SnSeTe, two-dimensional structure, on the lattice of WSeTe
functional: DFT-PBEsol
remark: doubtful
density of states within about 0.2 eV of the Fermi level: 0.489 states/eV per atom

ordered ScIn0.5Ga0.5Se3 (No. 146)
functional: vdW-DF-cx
lowest optical phonon at the zone centre (negative if imaginary): 58.15 cm⁻¹

MgZn2O3 (magnesium zinc oxide) (No. 156)
functional: rigid-ion Morse (force field)
volume: 12 Å³/atom

ordered In0.5Ga1.5O3 (No. 146)
functional: DFT-PBEsol
volume: 10 Å³/atom

Si2Bi2O (No. 139)
functional: PBE+D3(BJ)
volume: 30 Å³/atom

ordered YSc0.5Ga0.5N2 (No. 166), -4.5% uniaxial strain along [1-100]
functional: BLYP
computed band gap: 0.7 eV

4H-ZnS, +0.5% biaxial strain in the (0001) plane
functional: DFT (LDA)
mean electron mass: 0.17 m_e
experiment: unstrained ZnS (hexagonal (C6v)): electron mass = 0.28 m_e (single crystal)

ordered MoS0.5Se1.5 (No. 164), P-3m1 order with 5% unlike pairs
functional: PBE0
computed band gap: 1.6 eV